Calculated properties

| crystal | system | functional | remark | result |
|---|---|---|---|---|
| amorphous multicomponent oxide with In, Ga and Zn cations in a mole ratio of 1:3:2 | Ga atom (bonded to 4 O; 3.49 Å from the defect) at an O vacancy holding two H (charge +2; as one H on metal and a hydroxyl; the missing O was bonded to 1 In, 1 Ga and 2 Zn; nearest metals Ga at 1.7 Å, Zn at 2.1 Å, Zn at 2.3 Å, In at 2.8 Å and Ga at 3.5 Å) | HSE06 on r²SCAN geometries | such values missed their lab check; a learned potential made the glass; the sign means little, as η is near 1 | quadrupole coupling C_Q of ⁷¹Ga -14.0 MHz |
| low-density amorphous InGaZnO4 (5.53 g/cm³) | Ga atom (bonded to 4 O at 1.82 to 1.87 Å) (the 3rd highest in coupling of 3 such), sample 1, generated by quenching, no defect introduced | r²SCAN with semicore states | such values missed their lab check; a learned potential made the glass | quadrupole coupling C_Q of ⁷¹Ga 13.8 MHz |
| am-Ga2O3 | Ga atom (neighbours O at 1.86, 1.92, 1.93 and 2.07 Å; H at 1.62 Å; nearest metal Ga at 2.95 Å; 1.62 Å from the defect) at an O vacancy holding one H (charge +1; as H on metal; the missing O was bonded to 3 Ga; nearest metals Ga at 1.7 Å, Ga at 2.0 Å, Ga at 2.0 Å, Ga at 2.9 Å and Ga at 3.1 Å) | r²SCAN | such values missed their lab check; a learned potential made the glass | quadrupole coupling C_Q of ⁷¹Ga -13.4 MHz; field-gradient asymmetry η 0.45 |
| amorphous multicomponent oxide with In, Ga and Zn cations in a mole ratio of 2:2:1 | Ga atom (bonded to 5 O; 3.87 Å from the defect) at interstitial H (charge -1; as H on metal; nearest metals Zn at 1.6 Å, In at 1.9 Å, In at 3.0 Å, Zn at 3.3 Å and Zn at 3.3 Å) | LAK on r²SCAN geometries | such values missed their lab check; a learned potential made the glass; usually not the lowest form at this charge; includes a lasting rearrangement of the glass | quadrupole coupling C_Q of ⁷¹Ga 27.3 MHz |
| amorphous In-Ga oxide (In:Ga = 1:5) | Ga atom (bonded to 5 O; to 4 O without the defect; 3.30 Å from the defect) at an O vacancy holding one H (charge -1; as H on metal; the missing O was bonded to 3 Ga; nearest metals Ga at 1.8 Å, Ga at 1.9 Å, Ga at 2.2 Å, Ga at 3.3 Å and Ga at 3.9 Å) | LAK on r²SCAN geometries | such values missed their lab check; a learned potential made the glass; metals trap two of the electrons, and in HSE06 such forms are almost never as stable as charge +1 | quadrupole coupling C_Q of ⁷¹Ga -27.4 MHz |
| amorphous multicomponent oxide with In, Ga and Zn cations in a mole ratio of 1:4:1 | Ga atom (bonded to 4 O; 2.81 Å from the defect) at an O vacancy holding two H (charge +2; as one H on metal and a hydroxyl; the missing O was bonded to 3 Ga; nearest metals Ga at 1.8 Å, Ga at 2.4 Å, Ga at 2.8 Å, Ga at 2.9 Å and Ga at 3.1 Å) | r²SCAN | such values missed their lab check; a learned potential made the glass | quadrupole coupling C_Q of ⁷¹Ga 18.8 MHz; field-gradient asymmetry η 0.77 |
| amorphous multicomponent oxide with In, Ga and Zn cations in a mole ratio of 1:1:2 | Ga atom (bonded to 4 O at 1.82 to 1.90 Å), sample 6, generated by quenching, no defect introduced | LAK on r²SCAN geometries | such values missed their lab check; a learned potential made the glass | quadrupole coupling C_Q of ⁷¹Ga -23.1 MHz |
| non-crystalline Ga-Zn oxide of metal composition Ga:Zn = 1:1 | Ga atom (with a share of the trapped electrons; neighbours O at 1.85, 1.87 and 1.93 Å; nearest metal Ga at 2.38 Å; 4.27 Å from the defect) at interstitial H (charge -1; as a hydroxyl; nearest metals Ga at 2.2 Å, Ga at 2.4 Å, Zn at 2.4 Å, Zn at 2.6 Å and Zn at 2.7 Å) | r²SCAN | such values missed their lab check; a learned potential made the glass; metals trap two of the electrons, and in HSE06 such forms are almost never as stable as charge +1; includes a lasting rearrangement of the glass | quadrupole coupling C_Q of ⁷¹Ga -25.9 MHz; field-gradient asymmetry η 0.27 |
| amorphous multicomponent oxide with In, Ga and Zn cations in a mole ratio of 2:1:2 | Ga atom (bonded to 4 O; 3.93 Å from the defect) at an O vacancy holding one H (charge -1; as H on metal; the missing O was bonded to 2 In and 2 Zn; nearest metals Zn at 2.0 Å, In at 2.1 Å, In at 2.3 Å, Zn at 2.4 Å and Ga at 2.7 Å) | r²SCAN | such values missed their lab check; a learned potential made the glass; it may ionize in a larger cell; metals trap two of the electrons, and in HSE06 such forms are almost never as stable as charge +1; the sign means little, as η is near 1 | quadrupole coupling C_Q of ⁷¹Ga 9.5 MHz; field-gradient asymmetry η 0.94 |
| non-crystalline Ga-Zn oxide of metal composition Ga:Zn = 5:1 | Ga atom (bonded to 4 O; to 5 O without the defect; 2.41 Å from the defect) at an O vacancy holding one H (charge +1; as H on metal; the missing O was bonded to 2 Ga and 2 Zn; nearest metals Ga at 1.9 Å, Zn at 2.0 Å, Zn at 2.3 Å, Ga at 2.4 Å and Ga at 3.2 Å) | HSE06 on r²SCAN geometries | such values missed their lab check; a learned potential made the glass | quadrupole coupling C_Q of ⁷¹Ga 27.7 MHz |
| amorphous In-Ga-Zn oxide (In:Ga:Zn = 2:1:1) | Ga atom (bonded to 4 O at 1.85 to 1.89 Å), defect-free, quenched sample 3 | LAK on r²SCAN geometries | such values missed their lab check; a learned potential made the glass | quadrupole coupling C_Q of ⁷¹Ga -8.5 MHz |
| amorphous multicomponent oxide with In, Ga and Zn cations in a mole ratio of 1:2:1 | Ga atom (bonded to 4 O; 2.47 Å from the defect) at interstitial H (charge -1; as a hydroxyl; nearest metals Zn at 2.3 Å, Zn at 2.4 Å, Ga at 2.5 Å, In at 2.7 Å and In at 3.0 Å) | r²SCAN | such values missed their lab check; a learned potential made the glass; metals trap two of the electrons, and in HSE06 such forms are almost never as stable as charge +1 | quadrupole coupling C_Q of ⁷¹Ga -13.8 MHz; field-gradient asymmetry η 0.64 |
| amorphous multicomponent oxide with In, Ga and Zn cations in a mole ratio of 2:3:1 | Ga atom (bonded to 5 O at 1.90 to 1.97 Å), sample 1, generated by quenching, no defect introduced | r²SCAN with semicore states | such values missed their lab check; a learned potential made the glass | quadrupole coupling C_Q of ⁷¹Ga -14.9 MHz |